Calculated properties

ordered W₀.₅Mo₀.₅S₂, two-dimensional crystal
functional: HSE06@PBE
calculated smallest valence-to-conduction band gap at the same k-point: 2.262 eV